When Zn2ZrO4 (space group Fd-3m) is calculated with r2SCAN+rVV10, the effective mass of electrons is 0.37 m_e. When CaCu2SiSe4 (space group I-42m, no. 121) is calculated with GGA-PBEsol (remark: without LO-TO splitting), the highest phonon wavenumber at q = 0 (without LO–TO splitting) is 408 cm-1. We ran rev-vdW-DF2 on NaLuO2 (space group P6_3/mmc, no. 194) (at 6 GPa) and found that its volume per atom is 12.5 A^3/atom. We ran GFN1-xTB (tight binding) on Si7Ge9 (space group P3m1, no. 156) and found that its theoretical lowest direct bandgap is 0.252 eV. We ran PET-MAD-S 1.6+D3(BJ) (machine-learned potential) on Cu2AlInSeSTe2 (space group P1, no. 1) and found that its formation energy from the elements is -0.52 eV/atom. We ran r2SCAN-L on ScRhPtAu (space group Pmmm, no. 47) (remark: doubtful: it includes the strain energy of another functional's geometry) and found that its formation energy from the elements is -0.77 eV/atom. We ran r2SCAN+rVV10 on InFeF6 (space group P-1, no. 2) (-1% uniaxial strain along [11-20]) and found that its volume per atom is 12.8 A^3/atom. We ran GGA-PBEsol on Rb2SnF2Cl4 (space group C2/m, no. 12) (on the lattice of Rb2GeF2Cl4) (remark: without LO-TO splitting) and found that its highest phonon wavenumber at q = 0 (without LO–TO splitting) is 516 cm-1. In experiments on CuInSe2 (I-42d), the band gap is 1.02 eV (chalcopyrite, 300 K). When chalcopyrite CuInSe2 (space group I-42d) is calculated with HSE, the theoretical lowest direct bandgap is 0.760 eV. When cobalt sulfarsenide (space group Pmn2_1, no. 31) is calculated with MS2 (remark: doubtful: it includes the strain energy of another functional's geometry), the formation energy from the elements is -0.60 eV/atom. We ran DFT-LDA on Ir2PtCuAl4 (space group C222, no. 21) and found that its volume per atom is 13.4 A^3/atom. We ran GGA-PBEsol on Cu2CaSiS3Se (space group Cm, no. 8) and found that its mh* (harmonic average over directions) is 0.649 m_e, its Voigt–Reuss–Hill shear modulus is 19.13 GPa, its E_Hill is 52.43 GPa, its Poisson's ratio νH in the Hill approximation is 0.370 and its speed of sound (longitudinal, polycrystalline) is 4.898 km s⁻¹. When BeMg2O3 (space group Imm2, no. 44) is calculated with r²SCAN, the effective mass of electrons is 0.40 m_e. We ran PET-OMAD-S (machine-learned potential) on B2NP (space group P3m1, no. 156) and found that its elastic stiffness coefficient c44 is 159.9 GPa, its Poisson's ratio νH in the Hill approximation is 0.198, its Vickers hardness predicted by an empirical model is 24.77 GPa, its speed of sound (longitudinal, polycrystalline) is 11.69 km s⁻¹, its S-wave velocity of the polycrystalline material is 7.174 km s⁻¹ and its Debye temperature (elastic) is 1147 K. We ran HSE on Nb2C (space group P-3m1) (-3.6% uniaxial strain along [0001], other dimensions held) and found that its wavenumber of the lowest-lying optical phonon at the Brillouin zone centre (negative if imaginary) is 176.9 cm-1. When PdPtGe2 (space group Pmn2_1, no. 31) is calculated with GGA-PBEsol, the electronic DOS in a window of about ±0.4 eV centered on the Fermi energy is 0.282 states/eV per atom, the Voigt–Reuss–Hill shear modulus is 59.35 GPa, the E_Hill is 157.9 GPa, the maximum phonon frequency at Γ (simulation cell) is 248.5 cm-1, the energy of mixing ΔE_mix (reference states: PtGe and PdGe, both in space group Pnma) is -12.04 meV/atom and the Poisson's ratio νH in the Hill approximation is 0.331.